Q: What does rev-vdW-DF2 give for the band of the O-H stretch of weakly hydrogen-bonded OH bonded to Si (2 modes per cell) at the reacting site after the step Al-O-H* + HfCl4 → Al-O-HfCl3* + HCl (earlier: AlMe3 monomer binds at O-H and loses Me as CH4, then H2O replaces the grafted group's Me with OH, releasing CH4 (twice)) on α-cristobalite SiO2(101) with a single-silanol density of 4.9 nm⁻² (simulation cell of 1.6 nm²) (remark: such values missed their lab check in r2SCAN+rVV10; the product may have lower forms)?
A: The intensity-weighted centroid of the harmonic frequencies is 3606 cm^-1.